First-principles data

crystal	symmetry	case	method	remark	result
Mg<sub>2</sub>Cd<sub>3</sub>S<sub>2</sub>Se<sub>3</sub>(0 1 0) surface	Cm	8.4 Å film	MS-B86bl	-	ionization energy 6.02 eV
FeCoSi(10-10) surface	P-62m	20.3 Å film	hybrid DFT (HSE06)	-	density of states within about 0.2 eV of the Fermi energy 0.172 states/eV per atom; DOS spin polarization near E<sub>F</sub> 31.38 %; maximum site-projected spin moment 3.133 μ_B
Hf<sub>4</sub>PdCu(1 1 0) surface	P4/mmm	11.2 Å film	HSEsol	-	density of states within about 0.2 eV of the Fermi energy 0.529 states/eV per atom
Cu4SnGeTe6	Cm	-	PET-MAD-S 1.6 (machine-learned potential)	-	G<sub>H</sub> 20.84 GPa; E<sub>Hill</sub> 55.06 GPa; maximum phonon frequency at Γ (simulation cell) 207.5 cm⁻¹; E<sub>mix</sub> (ref. Cu<sub>2</sub>SnTe<sub>3</sub> and Cu<sub>2</sub>GeTe<sub>3</sub>, both Cm) 2.675 meV per atom; VRH Poisson's ratio 0.321; longitudinal acoustic velocity (polycrystalline average) 3.624 km/s
Ta<sub>2</sub>RuPt(1 0 0) surface	I4/mmm	8.1 Å film	DFT (r2SCAN)	-	E<sub>vac</sub> − E<sub>F</sub> 4.58 eV
orthorhombic beryllium silicon nitride	Pna2<sub>1</sub>	Pb<sub>Si</sub>, 1 in 16	hybrid DFT (HSE06)	-	unit-cell edge length a 5.001 Å; lattice constant b 5.770 Å; unit-cell parameter c 4.695 Å; ⟨d<sub>NN</sub>⟩ (dopant site, 4-fold coordination) 2.054 Å; volumetric strain based on volume per atom 2.252 %
FeAs<sub>4</sub>	C2/m	-	optPBE-vdW	-	density of states within about 0.2 eV of the Fermi energy 0.112 states/eV per atom
Cs<sub>2</sub>Po<sub>5</sub>	C2/m	-	PET-MAD-S 1.6 (machine-learned potential)	-	mean atomic volume 45.5 A^3/atom
In<sub>2</sub>AlPSb<sub>2</sub>	Pm	-	PET-OMAD-S (machine-learned potential)	-	transverse elastic wave velocity in the polycrystal 2.090 km/s; θ<sub>D</sub>^el 225.9 K
LuCr<sub>4</sub>Al<sub>8</sub>	I4/mmm	-	DFT (PBEsol)	doubtful	maximum site-projected spin moment 0.000 μ_B; DOS spin polarization near E<sub>F</sub> 0.05 %
Sr<sub>2</sub>Au<sub>6</sub>Ge<sub>3</sub>	P31m	V<sub>Au</sub><sup>0</sup> (3-fold site), 33-atom cell, from the pure elements	hybrid DFT (HSE06)	doubtful: it includes the strain energy of another functional's geometry	formation energy 1.30 eV
HfZr<sub>2</sub>C<sub>3</sub>	P-3m1	-	WC	-	calculated E<sub>gap</sub> 0.00 eV
YGaGe(11-20) surface	P3m1	4.1 Å film	r2SCAN+D3(BJ)-ATM	-	E<sub>vac</sub> − E<sub>F</sub> 4.30 eV
LaNi<sub>4</sub>Ge<sub>2</sub>(1 0 1) surface	I4/mcm	7.8 Å film	DFT (PBEsol)	-	surface energy σ 1.65 J/m^2
La4YSe5	I4/mmm	(110) surface, 8.9 Å film	DFT (LDA)	doubtful: it includes the strain energy of another functional's geometry	surface energy σ 0.65 J/m^2
SrCa<sub>2</sub>Mg<sub>9</sub>	R-3m	-	SG4	-	density of states within about 0.4 eV of the Fermi energy 0.619 states/eV per atom
SrCa<sub>2</sub>LaNi<sub>8</sub>	R3m	-	DFT (r2SCAN)	-	calculated E<sub>gap</sub> 0.00 eV
Ti<sub>2</sub>ZrMoC<sub>4</sub>(11-20) surface	R3m	6.2 Å film	DFT (PBEsol)	-	E<sub>vac</sub> − E<sub>F</sub> 3.64 eV
Al<sub>2</sub>BP<sub>3</sub>	Imm2	-	hybrid DFT (HSE06)	-	unit-cell edge length a 3.596 Å; lattice constant b 10.95 Å; unit-cell parameter c 5.252 Å; calculated density 2.532 g/cm³; mean NN distance 2.118 Å; minimum nearest-neighbour distance 1.982 Å
CoNi<sub>5</sub>Zn<sub>6</sub>(0 1 0) surface	Cmmm	5.8 Å film	DFT (r2SCAN)	-	E<sub>vac</sub> − E<sub>F</sub> 4.68 eV
Heusler HfPd<sub>2</sub>Sn(1 1 0) surface	-	6.9 Å film	DFT (PBEsol)	-	density of states within about 0.2 eV of the Fermi energy 0.744 states/eV per atom
TaMo<sub>3</sub>S<sub>7</sub>Te	P3m1	Sb<sub>S</sub> (site 1 of 7), 1 in 28	HSE12s	-	density of states within about 0.4 eV of the Fermi energy 0.142 states/eV per atom
layered LiRhO<sub>2</sub>	R-3m	Mg<sub>Li</sub>, 1 in 13	WC	doubtful: the moment doesn't fit the electron count, so bands are partly filled on this k-mesh	M<sub>tot</sub> per cell 0.719 μ_B; maximum site-projected spin moment 0.059 μ_B
Ba<sub>2</sub>SrTeO<sub>6</sub>	R-3	-	hybrid DFT (HSE06)	-	calculated largest gap near E<sub>F</sub> 5.280 eV; calculated E<sub>LUMO</sub> − E<sub>HOMO</sub> 5.280 eV